DFT results

r2SCAN run on amorphous InZnO_x (In/Zn = 1/2), O atom (neighbours Zn at 1.94 Å (which has 4 O), Zn at 2.06 Å (4 O), Zn at 2.07 Å (4 O), In at 2.19 Å (5 O); 1.76 Å from the defect) at an O vacancy holding one H (charge +1; as H on metal; the missing O was bonded to 2 In and 2 Zn; nearest metals Zn at 1.9 Å, In at 2.0 Å, Zn at 2.3 Å, In at 2.4 Å and Zn at 3.3 Å) (remark: not checked against measurements; a learned potential made the glass; without the cell's charged background, about 0.2 eV higher per unit of positive charge; with the core hole its sign may differ) finished: ΔEB(O 1s, initial state) with respect to the pristine-film O average = 0.22 eV, initial-state contribution to the O 1s binding energy shift, referenced to the same atom with no defect present = 0.41 eV
r2SCAN run on a-In–Ga–Zn–O with cation ratio In:Ga:Zn = 1:2:1, O atom (bonded to 2 Ga and 1 Zn; 3.68 Å from the defect) at an O vacancy (charge +2; the missing O was bonded to 1 In and 2 Ga; nearest metals Ga at 2.1 Å, Ga at 2.3 Å, In at 3.2 Å, In at 3.4 Å and Ga at 3.5 Å) (remark: not checked against measurements; a learned potential made the glass; the structure isn't a minimum in HSE06; includes a lasting rearrangement of the glass; without the cell's charged background, about 0.2 eV higher per unit of positive charge; with the core hole its sign may differ) finished: ΔEB(O 1s, initial state) with respect to the pristine-film O average = 0.13 eV, initial-state contribution to the O 1s binding energy shift, referenced to the same atom with no defect present = 0.05 eV
r2SCAN run on amorphous In-Zn oxide (In:Zn = 1:5), O atom (bonded to 2 In and 2 Zn; 3.70 Å from the defect) at an O vacancy (charge +2; the missing O was bonded to 4 Zn; nearest metals Zn at 1.9 Å, Zn at 1.9 Å, Zn at 2.1 Å, Zn at 2.3 Å and Zn at 3.4 Å) (remark: not checked against measurements; a learned potential made the glass; includes a lasting rearrangement of the glass; without the cell's charged background, about 0.2 eV higher per unit of positive charge; with the core hole its sign may differ) finished: ΔEB(O 1s, initial state) with respect to the pristine-film O average = -0.86 eV, initial-state contribution to the O 1s binding energy shift, referenced to the same atom with no defect present = -0.13 eV
r2SCAN run on a-In–Ga–Zn–O with cation ratio In:Ga:Zn = 3:1:1, O atom (bonded to 3 In; to 4 In without the defect; 1.58 Å from the defect) at interstitial H (charge -1; as a hydroxyl; nearest metals In at 2.3 Å, Zn at 2.3 Å, Zn at 2.6 Å, In at 2.7 Å and In at 2.8 Å) (remark: not checked against measurements; a learned potential made the glass; it may ionize in a larger cell; metals trap two of the electrons, and in HSE06 such forms are almost never as stable as charge +1; without the cell's charged background, about 0.2 eV higher per unit of positive charge; with the core hole its sign may differ) finished: ΔEB(O 1s, initial state) with respect to the pristine-film O average = 0.01 eV, initial-state contribution to the O 1s binding energy shift, referenced to the same atom with no defect present = -0.35 eV